Formula, Space group, Case, Theory, Remark, Result
AlI* → Al* + I* on Al-terminated Al3Ti(110), -, -, harmonic transition-state theory on optB88-vdW//rev-vdW-DF2, the same calculation in rev-vdW-DF2 missed its lab check on barriers, "log10 of the forward rate constant in s⁻¹ at 200 °C 6.9; log10 of the forward rate constant in s⁻¹ at 300 °C 7.9; log10 of the forward rate constant in s⁻¹ at 400 °C 8.5; log10 of the reverse rate coefficient in s⁻¹ per surface site at 300 °C, for unit coverages of the reacting species 9.0; base-10 logarithm of the reactive sticking coefficient at 300 °C 0.0"
step N2H4* + Br* → NH2NH* + HBr* on Mo(110) with a preadsorbed Br coverage of 3.6 nm⁻², -, 1.12 nm² surface supercell, RPBE//rev-vdW-DF2, not checked against measurements, "energy change of the surface reaction, each species adsorbed on its own 1.36 eV"
isolated system of one neutral tantalum atom and one neutral osmium atom, -, "lowest electronic state found, relative to the separated-atom limit", scalar-relativistic ωB97M-V, not checked against measurements, interaction energy at a separation of 1 Å 269.3 eV
tetragonal Ni2ScSi2, #139, -, r2SCAN + Boltzmann transport with electron-phonon scattering, this method missed its lab check, "phonon-limited electrical resistivity along a at 295 K 20.8 uOhm cm; electrical resistivity due to phonon scattering at 295 K, current along c 10.8 uOhm cm; phonon-limited ρ (295 K, from direction-averaged σ) 15.9 uOhm cm; λ_mfp at 295 K, from ρλ/ρ_e-ph 5.66 nm"
clean (0001) surface of ruthenium, -, "N atom (bonded to 2 N, and to Ru of the surface) of intact adsorbed benzotriazole, at a coverage of 0.99/nm²", r2SCAN+rVV10, -, shortest N-N bond distance 1.37 Å; longest N–N bond length 1.50 Å; bond length between adsorbate N and surface Ru 2.11 Å; vertical offset Δz from the highest non-H atom of the pre-adsorption surface 2.0 Å
monoclinic GaInO4Zn, #10, "defect pair of a Ga vacancy and H in an interstitial position, Ga and Zn ordered in rows, charge -1, spin 1/2, about C1 symmetry, nucleus: Zn with 4 O at 1.91 to 2.00 Å, 2.3 Å from the atom with the most spin", HSE06, this charge is never the stable one, ⁶⁷Zn electric quadrupole coupling e²qQ/h -14.4 MHz; asymmetry parameter of the electric-field-gradient (EFG) tensor 0.69; spin density integrated over the atom's Voronoi cell 0.018 electrons; s-orbital spin population in the atom's PAW sphere -0.007 electrons; p-projected spin magnetization within the atom's PAW sphere -0.006 electrons; integrated d spin density inside the atomic PAW sphere 0.031 electrons
electron-attachment-induced cleavage of vapor-phase GeF4(OH2) into neutral GeF3(OH2) and the atomic fluorine anion, -, -, r2SCAN-D4//ωB97X-D3(BJ), not checked against measurements, thermochemical threshold at 0 K 1.82 eV
"scandium-doped GaN, hexagonal BN-like polymorph with planarity enforced, 12.5% cation-site doping", -, "0 GPa, Ga42Sc6N48 quasirandom supercell, single configuration", PBEsol, not checked against measurements, relative energy (wurtzite phase = 0) 352.4 meV per formula unit
"SrTiO3 (perovskite, 4 f.u. cell, 1 Ce in place of Ti)", -, "stress-free, space group P1, pseudocubic axes a ≤ b ≤ c", PBEsol, not checked against measurements, a 3.970 Å; cell length b 3.970 Å; unit-cell dimension c 4.094 Å; volume per f.u. 64.52 Å3; mean octahedron–anion–octahedron bond angle 160.0 deg; maximum lattice angle deviation from 90° 0.2 deg
single Mo adatom on Cu(111) with Au in a quarter of its top layer, -, -, RPBE, the same calculation in r2SCAN+rVV10 missed its lab check on metal adatoms; the added element's arrangement is assumed, adsorption energy relative to the free atom (negative = bound) -2.037 eV
the gas-phase reaction SiMe3F → SiMe3 + F, -, -, a collision-limit estimate on CCSD(T)//PBE0-D3(BJ), not checked against measurements, log10 of the upper-bound first-order rate constant (s⁻¹) in the high-pressure limit at 200 °C -56.1; log10 of the upper-bound first-order rate constant (s⁻¹) in the high-pressure limit at 300 °C -43.3; log10 of the upper-bound first-order rate constant (s⁻¹) in the high-pressure limit at 400 °C -34.3
gaseous P(OH), -, name: hydroxophosphorus, ωB97X-D3(BJ), -, r(P-O) 1.636 Å
densified amorphous SiO2 network, -, "one triplet O2 molecule, at one cell's bottleneck, in a ring of 10 Si and 10 O atoms, centred 1.98 Å from the nearest atom of the undisturbed glass, closest contact O to O 2.37 Å, at the transition state", r2SCAN+rVV10, the glass is a bond-switching model; the search can miss sites where the gas takes an electron or reacts, Bader charge q_mol of the molecule -0.07 e; spin moment on the molecule normalized to the free-molecule value 0.97; intramolecular bond length 1.228 Å; greatest distance moved by any atom of the glass 0.55 Å; energy cost of deforming the glass 0.82 eV
antipolar orthorhombic (Pbca) Hf0.5Zr0.5O2 with La on 6.25% of the cation sites and compensating vacancies on 1.56% of the O sites, -, "clamped to the polar phase's (001) plane at -3% biaxial strain, in its own lowest orientation, one quasi-random Hf15Zr15La2O63 cell", r2SCAN+rVV10, not checked against measurements, minimum pseudocubic lattice parameter 4.914 Å; length of the middle pseudocubic axis 5.123 Å; longest pseudocubic axis 5.318 Å
"e + FeF2(CO)3 → F + FeF(CO)3+ + 2e (dissociative ionization, gas phase)", -, -, B2GP-PLYP-D3(BJ)//ωB97X-D3(BJ), not checked against measurements, thermochemical threshold at 0 K 11.51 eV
orthorhombic InNi2Y2, #65, "relaxed using the r2SCAN functional, c the shortest axis and b the longest", PBEsol + Boltzmann transport with a constant mean free path, the same calculation in r2SCAN missed its lab check; a component's sign depends on the scattering that is assumed; so anisotropic that a polycrystal's value can lie far from the mean, "295 K ordinary Hall coeff. (low field, B along a, − for electrons, + for holes) -2.55 ×10⁻¹⁰ m³/C; ordinary low-field Hall coefficient R_H for B ∥ b at 295 K (negative for electrons) 0.538 ×10⁻¹⁰ m³/C; initial slope dρ_H/dB of the ordinary Hall resistivity at 295 K for B ∥ c (negative if electron-like) 0.210 ×10⁻¹⁰ m³/C; direction-averaged ordinary low-field Hall coefficient R_H at 295 K (negative for electrons) -0.602 ×10⁻¹⁰ m³/C"
gaseous PH(OMe)⁻, -, "singlet, anion of: hydrido(methoxo)phosphorus", ωB97X-D3(BJ), -, phosphorus–hydrogen distance (centre to ligand) 1.442 Å; r(P-O) 1.734 Å; angle subtended at P by H and O 96 deg
"freestanding (101)-oriented HfO2 thin film 8 cation layers thick, cut from the ferroelectric orthorhombic Pca2_1 phase", -, "polarization along the c axis, (1×2) surface cell, 1 O²⁻ added to the positive side and 1 removed from the negative side per 73 Å²", LDA on r2SCAN+rVV10 geometries, not checked against measurements, surface energy σ (mean of both faces) 2.03 J/m2; E_rel (reference: bulk monoclinic P21/c) 624.5 meV per cation; energy of the uncleaved crystal above the bulk monoclinic phase (space group P21/c) 48.6 meV per cation; total-energy difference from the pristine slab per charge pair introduced at the surfaces (negative = stabilizing) -1.618 eV; vacuum level step across the film (positive-polarization side minus negative-polarization side) 0.55 eV
aqueous cleavage of the B-N bond of B(NH2)(OH)-NHB(NH2)2 (a cluster model of boron nitride) by HF2⁻, -, "3 added explicit waters, c(etchant) = 1 mol/L, along the associative path", LC-ωPBE-D3(BJ)/SMD//B3LYP-D4, "this method missed its lab check; in ωB97M-V/SMD it lies below a neighboring minimum, so is no barrier from that side", free energy of the H-transfer transition state TS3 relative to the isolated reactants at 25 °C 34.9 kJ/mol
gas-phase dissociative ionization e⁻ + AlCpH → AlH⁺ + Cp + 2 e⁻, -, -, PBE0-D3(BJ)//ωB97X-D3(BJ), not checked against measurements, thermochemical threshold at 0 K 10.42 eV
gas-phase elimination of an atomic fluorine anion from CFClBrI⁻ to leave CClBrI, -, -, ωB97M-V//ωB97X-D3(BJ), not checked against measurements, dissociation energy at 0 K 2.72 eV
the reaction Al(CH3)(Cp)* → Al(CH3)* + (Cp)* on Al-terminated Al3Ta(110), -, -, rev-vdW-DF2, the saddle has no imaginary mode on a rigid slab, "Al-C bond length in the transition state (breaking bond) 3.05 Å; q_ads(TS), net Bader charge -0.62 e; ΔE_ZPE‡ for the forward reaction -0.01 eV"
reaction Rh(CH2CHCHCH2)Cp(g) + 9 (CH3)2NNH2(g) → Rh(s) + 9 CH3NCH2(g) + 9 HCN(g) + 29/2 H2(g), -, -, CCSD(T) with measured sublimation enthalpies, -, 298 K reaction enthalpy 9.42 eV
tetragonal (P42/nmc) ZrO2 co-doped with 3.12 at.% Ga and 3.12 at.% Nb (cation basis), -, "0 GPa, Zr30GaNbO64 quasirandom supercell, single configuration", r2SCAN+rVV10, not checked against measurements, arithmetic mean of the Voigt and Reuss bulk moduli 191 GPa; Hill-averaged shear modulus 67 GPa